Ba₄PtAg₂ (space group C2/m, #12), (110) facet, d_slab = 9.0 Å
functional: r2SCAN
near-Fermi-level density of states (DOS, window half-width ≈ 0.2 eV): 0.735 states/eV per atom

Fe2Al (space group I4/mmm), (101) surface, 13.6 Å film
functional: PBEsol
near-Fermi-level density of states (DOS, window half-width ≈ 0.2 eV): 0.797 states/eV per atom
spin polarisation in the vicinity of the Fermi level: 4.27 %
maximum spin magnetic moment on a single atom: 2.526 μB

Ni₅SiAs (space group P4/mmm, #123)
functional: HSE06
cell volume per atom: 11.5 Å3/atom

MgWRh₂ (space group P4/mmm, #123)
functional: PET-OMat-S (machine-learned potential)
formation energy per atom: -0.34 eV per atom

Pd₅Au₂Ag (space group Pbam, #55), neutral Ag-on-Au antisite (Ag_Au), 32-atom supercell, referenced to the pure elements
functional: LDA
remark: doubtful: it includes the strain energy of another functional's geometry
formation energy: 0.16 eV

ZrMn₆AlSn₅ (space group P-6m2, #187), neutral Zr-on-Sn antisite (Zr_Sn) (site 1 of 4), simulation box of 39 atoms
functional: PBEsol
remark: doubtful
total spin moment per cell: 36.12 μB

TiRhAs (space group Pnma, #62)
functional: PBEsol
remark: doubtful: the average over energy may be far from the value at the Fermi level itself, and can even change the other way
near-Fermi-level density of states (DOS, window half-width ≈ 0.4 eV): 0.467 states/eV per atom

Pd5Ag3 (space group Fmmm), (110) surface, 6.8 Å film
functional: HSE06
theoretical bandgap: 0.00 eV

YAuCuIn, (110) film, about 10 Å thick, with Cd for the outermost Au
functional: LDA
near-Fermi-level density of states (DOS, window half-width ≈ 0.2 eV): 0.584 states/eV per atom

TaPt₈ (space group I4/mmm, #139), (001) facet, d_slab = 5.9 Å
functional: r2SCAN
γ_surf: 2.36 J/m^2

Zr₃PtPd₂Al₃ (space group P-62m, #189), (10-10) facet, d_slab = 17.9 Å
functional: PBEsol
near-Fermi-level density of states (DOS, window half-width ≈ 0.2 eV): 0.705 states/eV per atom

MgWPt₂ (space group P4/mmm, #123), neutral Pt-on-Mg antisite (Pt_Mg), simulation box of 32 atoms
functional: MS0
near-Fermi-level density of states (DOS, window half-width ≈ 0.4 eV): 0.470 states/eV per atom

Zr₅Pt (space group Cmmm, #65)
functional: r2SCAN
formation energy per atom: -0.35 eV per atom

PtCu6 (space group R-3m), neutral Pt vacancy, 28-atom cell
functional: PBEsol
near-Fermi-level density of states (DOS, window half-width ≈ 0.4 eV): 0.320 states/eV per atom

Y₃GeTe₂ (space group C2/m, #12)
functional: r2SCAN
cell volume per atom: 28.3 Å3/atom

La₂Cu₂O₅ (space group Pbam, #55), Ca replacing La (Ca_La), 1 in every 8 substituted
functional: PBEsol
near-Fermi-level density of states (DOS, window half-width ≈ 0.4 eV): 0.239 states/eV per atom

Ca₂Pd₃Al₄Ge (space group P-4m2, #115)
functional: PET-OMat-S (machine-learned potential)
G_Hill: 15.84 GPa
Young's modulus (Voigt–Reuss–Hill average): 44.49 GPa
elastic constant C11: 93.24 GPa
elastic constant C12: 57.75 GPa
elastic constant C13: 75.96 GPa
elastic constant C33: 108.0 GPa

MgV₂Cl₆ (space group C2/m, #12), isolated sheet, 2 ML
functional: r2SCAN+D3(BJ)
remark: not the ground state
EA: 2.90 eV

ZrSe₂Br₂ (space group C2/m, #12), neutral interstitial Se (Seᵢ), simulation box of 30 atoms
functional: HSE06+D3(BJ)
theoretical widest gap in the density of states around EF: 1.721 eV
theoretical HOMO-LUMO gap: 1.721 eV

KTaO3 (space group C2/m), neutral K vacancy, 30-atom cell
functional: r2SCAN
total spin moment per cell: 1 μB
maximum spin magnetic moment on a single atom: 0.474 μB

Na3CrCl6 (space group P-31c), S substituting for Cl, 1 in 24
functional: r2SCAN+rVV10
remark: doubtful
total spin moment per cell: 11 μB
maximum spin magnetic moment on a single atom: 2.832 μB

TiAu₃Zn₂ (space group P4/mmm, #123), (110) facet, d_slab = 6.5 Å
functional: PBEsol
magnetization M: 0.00 μB/atom

LaGaOSe2 (space group Pca21), Ge substituting for Ga, 1 in 8
functional: vdW-DF2
total spin moment per cell: 1.003 μB
maximum spin magnetic moment on a single atom: 0.157 μB

filled skutterudite YRu₄P₁₂, S replacing P (S_P), 1 in every 24 substituted
functional: r2SCAN
lattice constant a: 8.058 Å
average bond length at the dopant site (4 nearest neighbors): 2.369 Å
relative change in mean atomic volume: 0.221 %